Simulation summary

Task: estimate the HSE06 result for an added N atom (bonded to 3 Ge at 1.89 to 2.00 Å; 1.1 Å into the Ge from the interface) at a Ge dangling bond (backed by three Ge) with N in place of the Ge (charge -1; spin moment 1 μB; 1.1 Å into the Ge from the interface) in a stack of Al2O3/Ge(001) interface (remark: one small model of the interface).
Answer: intrinsic-atomic-orbital (IAO) charge of N (ground state) -0.84 e

Q: What does RPBE on r²SCAN geometries give for Cd migration by the interstitial mechanism in TiB2 (space group P6/mmm) (remark: not checked against measurements; may not be converged with the cell's size)?
A: The solution energy at the highest saddle (against bulk Cd) is 15.40 eV.

Q: What does HISS give for the (V_N + B_Al) complex in wurtzite AlN (total magnetization (μB): 1 for q = 0, 0 for q = -1)?
A: The mass-weighted displacement ΔQ between the charge states (0/-1) is 4.69 amu^½ Å and the largest displacement of an atom between the charge states (0/-1) is 0.97 Å.

Q: What does r2SCAN give for boron at the [1-10] tilt Σ11 (113) symmetric coincidence-site-lattice grain boundary in FCC Ag (solute in its most stable interstitial site, area per solute 0.70 nm²) (remark: this method missed its lab check)?
A: The segregation energy from an interstitial site in bulk Ag (negative if bound) is -0.52 eV.